Calculated properties

With LDA on r2SCAN+rVV10 geometries, we obtain for a short-circuited Mo(110)/wurtzite Al0.67Sc0.33N(0001)/Mo(110) capacitor (8 cation planes thick, ordered alloy with zigzag chains of the rarer cation, at +1% biaxial strain, bcc Mo strained to fit the film, abrupt single-domain model) (remark: not checked against measurements) an out-of-plane electric field in the film (negative if it opposes the polarization) of 1.6 MV/cm.
Calculations on a short-circuited Co(0001)/HfO2(111)/Co(0001) capacitor with a polar Pca2_1 film (6 cation layers, hexagonal close-packed Co strained into lattice match with the film, sharp-interface monodomain model, P relative to Fm-3m fluorite) with LDA on r2SCAN+rVV10 geometries (remark: not checked against measurements; an electrode reconstructed) yield an out-of-plane electric field in the film (negative if it opposes the polarization) of 0.6 MV/cm.
With TASK on r2SCAN+rVV10 geometries, we obtain for a TiC(110)/Pca2_1-Hf0.5Zr0.5O2(001)/TiC(110) heterostructure under short-circuit boundary conditions (8 cation planes thick, ordered alloy, rock-salt TiC strained to fit the film, single domain, polarization counted from cubic fluorite) (remark: not checked against measurements; an electrode reconstructed; an interface reacted) an out-of-plane electric field in the film (negative if it opposes the polarization) of -3.9 MV/cm.
With RPBE on r2SCAN+rVV10 geometries, we obtain for a short-circuited Pt(001)/BaTiO3(001)/Pt(001) capacitor with a tetragonal P4mm film (17 cation planes, TiO2 termination, platinum (fcc) strained to fit the film, abrupt single-domain model, tin replacing every outermost cation at the top interface, polarization pointing to the top) (remark: not checked against measurements) an out-of-plane electric field in the film (negative if it opposes the polarization) of 3.0 MV/cm.
Calculations on a slab of Pca2_1 HfO2(111) in contact on both sides with the (111) surface of short-circuited palladium electrodes (thickness 6 cation planes, fcc-Pd strained in plane to the ferroelectric, atomically sharp interfaces, monodomain, polarization with respect to the cubic fluorite phase) with TASK on r2SCAN+rVV10 geometries (remark: not checked against measurements) yield an out-of-plane electric field in the film (negative if it opposes the polarization) of -1.2 MV/cm.
Calculations on a short-circuited Ru(0001)/Hf0.5Zr0.5O2(111)/Ru(0001) capacitor with a polar Pca2_1 film (6 cation planes thick, ordered alloy, hcp Ru strained to fit the film, abrupt single-domain model, polarization counted from cubic fluorite, with Zr in place of all the outermost cations at its top interface, polarized toward the top interface) with RPBE on r2SCAN+rVV10 geometries (remark: not checked against measurements) yield an out-of-plane electric field in the film (negative if it opposes the polarization) of 1.8 MV/cm.
Calculations on a slab of Pca2_1 Hf0.5Zr0.5O2(111) in contact on both sides with the (111) surface of short-circuited iridium electrodes (6 cation planes thick, ordered alloy, fcc Ir strained to fit the film, abrupt single-domain model, polarization counted from cubic fluorite, with 1/2 N added for each outermost cation at its top interface, polarized away from the top interface) with LDA on r2SCAN+rVV10 geometries (remark: not checked against measurements) yield an out-of-plane electric field in the film (negative if it opposes the polarization) of -3.1 MV/cm.
With PBEsol on r2SCAN+rVV10 geometries, we obtain for a shorted capacitor of wurtzite Ga0.67Sc0.33N (0001) between W(110) electrodes (8 cation planes thick, ordered alloy with zigzag chains of the rarer cation, bcc W strained to fit the film, single domain) (remark: not checked against measurements; an interface reacted) an out-of-plane electric field in the film (negative if it opposes the polarization) of 3.4 MV/cm.
Calculations on a short-circuited W(110)/Hf0.5Zr0.5O2(001)/W(110) capacitor with a polar Pca2_1 film (8 cation planes thick, ordered alloy, bcc W strained to fit the film, single domain, polarization counted from cubic fluorite, with Ge in place of all the outermost cations at its top interface, polarized away from the top interface) with LDA on r2SCAN+rVV10 geometries (remark: not checked against measurements; an interface reacted) yield an out-of-plane electric field in the film (negative if it opposes the polarization) of -3.8 MV/cm.
With r2SCAN+rVV10, we obtain for a shorted capacitor of monoclinic (P21/c) Hf0.5Zr0.5O2 (001) between Ni(001) electrodes (8 cation planes thick, ordered alloy, clamped to the polar phase's lattice, twofold axis a along the polar phase's long axis, fcc Ni strained to fit the film, abrupt single-domain model) (remark: not checked against measurements) an out-of-plane electric field in the film (magnitude) of 0.0 MV/cm.
With TASK on r2SCAN+rVV10 geometries, we obtain for (001)-oriented tetragonal P4mm PbTiO3 sandwiched between SrO-terminated SrRuO3(001) (bottom) and Ir(001) (top), with the electrodes shorted (film of 17 cation planes, TiO2-terminated on both sides, cubic SrRuO3 perovskite and fcc iridium adopting the film's in-plane lattice, abrupt single-domain model, polarized away from the top interface by spontaneous reversal from the opposite polarity) (remark: not checked against measurements; carriers spilled into the film in r2SCAN+rVV10, so barriers and fields reflect a pinned band edge, not the interface) an out-of-plane electric field in the film (negative if it opposes the polarization) of -3.1 MV/cm.
With TASK on r2SCAN+rVV10 geometries, we obtain for a short-circuited Pd(110)/wurtzite Al0.67Sc0.33N(0001)/Pd(110) capacitor (thickness 8 cation planes, cation-ordered alloy (zigzag chains of the less abundant cation), fcc-Pd strained in plane to the ferroelectric, atomically sharp interfaces, monodomain) (remark: not checked against measurements; the electrode is strained by up to 5.6%; an electrode reconstructed) an out-of-plane electric field in the film (negative if it opposes the polarization) of -5.1 MV/cm.
With RPBE on r2SCAN+rVV10 geometries, we obtain for the short-circuited TiN(111)/Pca2_1-ZrO2(001)/TiN(111) heterostructure with each electrode terminated by its Ti plane (8 cation planes thick, rock-salt TiN strained to fit the film, abrupt single-domain model, polarization counted from cubic fluorite, with 1/2 O removed and 1/2 F added for each outermost cation at its top interface, polarized away from the top interface) (remark: not checked against measurements; a band edge is near the Fermi level in r2SCAN+rVV10, so carriers may spill into the film) an out-of-plane electric field in the film (negative if it opposes the polarization) of -2.6 MV/cm.
With LDA on r2SCAN+rVV10 geometries, we obtain for a short-circuited Mo(110)/Hf0.5Zr0.5O2(001)/Mo(110) capacitor with a polar Pca2_1 film (8 cation planes thick, ordered alloy, bcc Mo strained to fit the film, abrupt single-domain model, polarization counted from cubic fluorite, with Zn in place of all the outermost cations and 1 O removed for each outermost cation at its top interface, polarized away from the top interface) (remark: not checked against measurements) an out-of-plane electric field in the film (negative if it opposes the polarization) of -5.6 MV/cm.